At the HSE06 level, an erbium substitutional on hafnium (ErHf) in HZO (HfZrO<sub>4</sub>) (Cmmm) shows a displacement of Er from the lattice site in charge state +1 of 0.10 Å.